compound & space group & functional & remark & result \\
\hline
Hf$_3$Al$_2$B$_4$ & R32 & PBEsol & doubtful: the cell and its end members may not have kept one structure & energy of mixing ΔE$_{mix}$ (reference states: HfB$_2$ and HfAl$_2$, both in space group P6/mmm) 293.1 meV atom⁻¹ \\
ZrPbO$_4$ & I$\bar{4}$m2 & PBEsol & - & incompressibility 150 GPa \\